## amorphous Si4O5N2, one Xe atom, at one cell's bottleneck, in a ring of 9 Si, 2 N and 7 O atoms, centred 1.84 Å from the nearest atom of the undisturbed glass, closest contact Xe to O 2.61 Å
r2SCAN+rVV10 results
remark: a learned potential made the glass
hop length d over the migration barrier: 6.4 Å
maximum displacement of any glass atom between the initial and final states of the hop: 0.5 Å
single-hop migration barrier from the shallower site (coarser settings): 1.46 eV
migration energy E<sub>m</sub> for that individual jump from its deeper side, computed with coarser settings: 3.33 eV